Task: estimate the r²SCAN+rVV10 result for glassy Si0.84B0.16O0.731N0.792 (remark: a learned potential made the glass).
Answer: mass density ρm 2.677 g/cm^3, Young's modulus E 153 GPa, mean cation coordination number 3.83, mean bond length 1.660 Å and E_form -1.80 eV/atom

Task: estimate the r²SCAN+rVV10 result for glassy 67SnO2–19ZnO–14GeO2 (mol%) (remark: a learned potential made the glass).
Answer: mass density ρm 6.138 g/cm^3, Young's modulus E 112 GPa, mean cation coordination number 5.42, mean bond length 2.027 Å and E_form -1.72 eV/atom

Task: estimate the r²SCAN+rVV10 result for amorphous Ge30Te45Se25 (remark: a learned potential made the glass).
Answer: mass density ρm 4.965 g/cm^3, Young's modulus E 18.5 GPa, average coordination number Z 2.66, mean bond length 2.563 Å and E_form -0.0367 eV/atom

Task: estimate the r²SCAN+rVV10 result for amorphous Si61La39 oxynitride with 17% N (remark: a learned potential made the glass).
Answer: mass density ρm 4.322 g/cm^3, Young's modulus E 84.4 GPa, mean cation coordination number 5.28, mean bond length 2.131 Å and E_form -2.97 eV/atom

Task: estimate the a learned potential result for glassy Ge32Sb10Te58.
Answer: ρ_mass 5.668 g/cm^3, number density 31.19 atoms/nm³ and MCN 3.085

Q: What does DFT-r2SCAN give for non-crystalline Fe59Al18B18Si5 (remark: a learned potential made the glass)?
A: The mass density ρm is 6.178 g/cm^3, the average coordination number Z is 11.9, the mean bond length is 2.492 Å and the E_form is -0.0674 eV/atom.

Q: What does DFT-r2SCAN give for non-crystalline Fe36Co32Ta20W12 (remark: a learned potential made the glass)?
A: The mass density ρm is 12.22 g/cm^3, the average coordination number Z is 12.6, the mean bond length is 2.669 Å and the E_form is 0.144 eV/atom.

Task: estimate the r²SCAN+rVV10 result for amorphous Zr63Hf25Lu12 oxynitride with 50% N (remark: a learned potential made the glass).
Answer: mass density ρm 7.227 g/cm^3, Young's modulus E 155 GPa, mean cation coordination number 5.88, mean bond length 2.168 Å and E_form -2.66 eV/atom

Q: What does DFT-r2SCAN give for non-crystalline Fe62Co28Y10 (remark: a learned potential made the glass)?
A: The mass density ρm is 7.393 g/cm^3, the average coordination number Z is 12.4, the mean bond length is 2.663 Å and the E_form is 0.0591 eV/atom.

Q: What does DFT-r2SCAN give for amorphous Ti70Ta17Si13 (remark: a learned potential made the glass)?
A: The mass density ρm is 6.679 g/cm^3, the average coordination number Z is 12.1, the mean bond length is 2.871 Å and the E_form is -0.118 eV/atom.

Task: estimate the r²SCAN+rVV10 result for glassy Si0.78B0.22O1.025N0.577 (remark: a learned potential made the glass).
Answer: mass density ρm 2.426 g/cm^3, Young's modulus E 110 GPa, mean cation coordination number 3.75, mean bond length 1.629 Å and E_form -2.10 eV/atom

Q: What does r²SCAN+rVV10 give for glassy 47.2Al2O3–38Lu2O3–14.8HfO2 (mol%) (remark: a learned potential made the glass)?
A: The mass density ρm is 6.479 g/cm^3, the Young's modulus E is 129 GPa, the mean cation coordination number is 5.28, the mean bond length is 2.037 Å and the E_form is -3.49 eV/atom.

Q: What does r²SCAN+rVV10 give for glassy 72.4In2O3–27.6SiO2 (mol%) (remark: a learned potential made the glass)?
A: The mass density ρm is 6.228 g/cm^3, the Young's modulus E is 104 GPa, the mean cation coordination number is 5.34, the mean bond length is 2.098 Å and the E_form is -1.99 eV/atom.

Task: estimate the r²SCAN+rVV10 result for amorphous Al71Hf29 oxide (remark: a learned potential made the glass).
Answer: mass density ρm 5.414 g/cm^3, Young's modulus E 147 GPa, mean cation coordination number 5.08, mean bond length 1.914 Å and E_form -3.36 eV/atom

Q: What does r²SCAN+rVV10 give for glassy 64.5SiO2–26.2ZrO2–9.3B2O3 (mol%) (remark: a learned potential made the glass)?
A: The mass density ρm is 2.888 g/cm^3, the Young's modulus E is 61.7 GPa, the mean cation coordination number is 4.23, the mean bond length is 1.734 Å and the E_form is -3.04 eV/atom.

Task: estimate the r²SCAN+rVV10 result for glassy 75Al2O3–25Sc2O3 (mol%) (remark: a learned potential made the glass).
Answer: mass density ρm 3.349 g/cm^3, Young's modulus E 149 GPa, mean cation coordination number 4.93, mean bond length 1.903 Å and E_form -3.37 eV/atom